Calculated properties

tantalum disulfide (space group Pnnm), on the lattice of RuS2 by revPBE => mean density of states in a window of roughly ±0.2 eV centred on E_F 0.746 states/eV per atom
cobalt molybdenum silicide CoMoSi2 (space group P4/mmm) by optB86b-vdW => mean density of states in a window of roughly ±0.2 eV centred on E_F 0.729 states/eV per atom, average Fermi velocity 3.873 10⁵ m/s